NaBaZnBi in F-43m was studied in AM05, where its theoretical Eg equals 0.55 eV.